Calculated properties

Task: estimate the DFT-PBE result for the neutral V_{Bi} defect (next to 3 Ga and 1 In) in InGa2Bi3 in P3m1 (24 atoms/cell).
Answer: electronic density of states near the Fermi level (within about 0.4 eV) 0.356 states/eV per atom

Q: What does DFT-PBE give for LaIn3 in Pm-3m?
A: The electronic density of states near the Fermi level (within about 0.4 eV) is 0.454 states/eV per atom.

Task: estimate the GFN1-xTB (tight binding) result for the neutral V_{Si} defect (site 2 of 11) in Si11C in Cm (36 atoms/cell).
Answer: electronic density of states near the Fermi level (within about 0.4 eV) 0.195 states/eV per atom

Q: What does LAK give for MgCuSn in F-43m (remark: doubtful)?
A: The electronic density of states near the Fermi level (within about 0.4 eV) is 0.339 states/eV per atom.

Q: What does DFT-PBE give for face-centered cubic Cu?
A: The electronic density of states near the Fermi level (within about 0.4 eV) is 0.334 states/eV per atom, the intraband plasma frequency ωp (isotropic average) is 8.928 eV and the ρ0λ averaged over transport directions is 6.764 10⁻¹⁶ Ω m².
Experimentally, it has a plasma energy of 9 eV (approximate, Drude plasma energy).

Q: What does WC give for the W_{Ta} defect in VTaC2 in I41/amd (1 of 8 replaced)?
A: The electronic density of states near the Fermi level (within about 0.4 eV) is 0.505 states/eV per atom.

Q: What does DFT-PBEsol give for Sb substituting for Ge in Ge2SiC in P-4m2 (1 in 16)?
A: The electronic density of states near the Fermi level (within about 0.4 eV) is 0.136 states/eV per atom.

Task: estimate the DFT-PBEsol result for the neutral B_{i} defect in MoPt2Si3 in Pmc21 (24 atoms/cell).
Answer: electronic density of states near the Fermi level (within about 0.4 eV) 0.307 states/eV per atom

Task: estimate the DFT (LDA) result for the neutral V_{N} defect in Ti2CN in R-3m (28 atoms/cell).
Answer: electronic density of states near the Fermi level (within about 0.4 eV) 0.292 states/eV per atom

Task: estimate the PBE+D3 result for In3Te4 in Fd-3m.
Answer: electronic density of states near the Fermi level (within about 0.4 eV) 0.337 states/eV per atom

Q: What does DFT-PBE give for the Au_{Ru} defect in fcc Ru (1 of 27 replaced)?
A: The electronic density of states near the Fermi level (within about 0.4 eV) is 1.058 states/eV per atom.

Task: estimate the DFT-PBEsol result for a neutral Ta-on-Si antisite (next to 5 Si, 2 Ta and 3 W) in TaWSi4 in Cmmm (36-atom cell).
Answer: electronic density of states near the Fermi level (within about 0.4 eV) 0.286 states/eV per atom